A surface In atom (bonded to 5 O, and to Cl of the adsorbate; 1.0 Å below the adsorbate-free surface's top heavy atom; one of 2 alike) beside reacted SiMe3Cl (split into C3H9Si (on O) and Cl (on In)) on (111)-oriented bixbyite In2O3 with a bare surface (coverage 0.56 per nm²) was studied in PBEsol ΔSCF on r2SCAN+rVV10 geometries (remark: its lab check passed, but had no case like this; its calibration, in a metal, may not carry over; other products may be lower), where its core-level In 3d5/2 binding energy (from the vacuum level of the adsorbate-free surface, calibrated to one measured line) equals 449.49 eV. A surface In atom (bonded to 4 O, and to O of the adsorbate; 1.1 Å below the adsorbate-free surface's top heavy atom) beside reacted acetic acid (split into C2H3O2 (on In and Zn) and H (on O)) on clean a-InGaZnO4 slab (coverage 0.86 per nm²) was studied in r2SCAN ΔSCF on r2SCAN+rVV10 geometries (remark: its lab check passed, but had no case like this; one small patch, and a learned potential made the glass; its calibration, in a metal, may not carry over; other products may be lower), where its core-level In 3d5/2 binding energy (from the vacuum level of the adsorbate-free surface, calibrated to one measured line) equals 450.85 eV.